We ran DFT (r2SCAN) on Ga2AlSbAs2 (C222) (remark: doubtful: the cell and its end members may not have kept one structure) and found that its energy of mixing from Ga2AlSb3 and Ga2AlAs3 in the F222 structure is 28.29 meV/atom.